Computed values

## cubic AsB in F$\bar{4}$3m, As$_{\mathrm{B}}$ defect, net spin 1 μB at charge +1 and 0 μB at charge 0
HSE results
remark: such barriers missed their lab check, and real ones can be far lower
ΔE$_{b}$ for e⁻ capture (Marcus), initial charge state +1: 1.00 eV

## surface reaction Mo(C$_{6}$H$_{6}$)(CO)$_{3}$* → Mo(cyclo[CCHCHCHCHCH])(CO)$_{3}$* + H* on Mo(110) with a preadsorbed C$_{6}$H$_{6}$ coverage of 1.7 per nm², 1.75 nm² cell
rev-vdW-DF2 results
remark: this method missed its lab check on clean surfaces' barriers; the barrier may be too high, as the path starts above the reactants' lowest state; the clean surface's value is doubtful; it binds differently on the clean surface
transition-state energy relative to that on the clean surface, both referenced to the gas phase: 0.94 eV

## Ir_Nb in a-NbN, mean over sites
PBEsol on r2SCAN geometries results
remark: not checked against measurements; a learned potential made the glass; some hops end in hardly any well; some hops don't start from their lowest state; sites were chosen for an easy hop of the host's atom
vacancy-hop activation energy relative to Nb self-diffusion (migration barrier difference minus binding energy): 0.23 eV

## hafnon (HfO$_{4}$Si), Fe$_{\mathrm{Si}}$ defect
r2SCAN with HSE06 band edges results
remark: this method missed its lab check on levels
no-phonon line energy for electron trapping by the defect in charge state 0: 4.83 eV
Franck-Condon shift d$_{FC}$ for capture of an electron by a center of charge 0: 1.14 eV
⟨ħω⟩ (e⁻ capture, initial q = 0): 87 meV
Huang–Rhys factor S (lower bound, electron capture, q = 0): 13.2
classical electron capture barrier for charge state 0: 2.99 eV
spectral width of the emission at T = 300 K (e⁻ capture, initial q = 0): 0.77 eV